Calculated properties

According to r2SCAN, the 193Ir Mössbauer spectrum of cubic IrFeMnV (F-43m) has an isomer shift against Ir metal (Ir) of 1.63 mm/s and a quadrupole splitting (Ir) of 0.00 mm/s.

At the r2SCAN level, the 193Ir Mössbauer spectrum of monoclinic Ir2La5Ge5 (C2/m) shows an isomer shift against Ir metal (Ir) of 0.96 mm/s.

According to r2SCAN, the 193Ir Mössbauer spectrum of cubic Ga2IrRu (Fm-3m) has an isomer shift against Ir metal (Ir) of -0.98 mm/s and a quadrupole splitting (Ir) of 0.00 mm/s.

According to r2SCAN, the 193Ir Mössbauer spectrum of hexagonal Ir3LaSi2 (P6/mmm) has an isomer shift against Ir metal (Ir) of -0.09 mm/s.

According to r2SCAN, the 193Ir Mössbauer spectrum of orthorhombic Ir2Ho3Ge3 (Cmcm) has an isomer shift against Ir metal (Ir) of 0.54 mm/s.

At the r2SCAN level, the 193Ir Mössbauer spectrum of orthorhombic InIrSr2 (Amm2) shows an isomer shift against Ir metal (Ir) of 0.94 mm/s.

According to r2SCAN, the 193Ir Mössbauer spectrum of trigonal PdIr2Mg6 (P-3m1) has an isomer shift against Ir metal (Ir) of 0.42 mm/s.

According to r2SCAN, the 193Ir Mössbauer spectrum of orthorhombic In2IrSm (Cmcm) has an isomer shift against Ir metal (Ir) of 0.27 mm/s.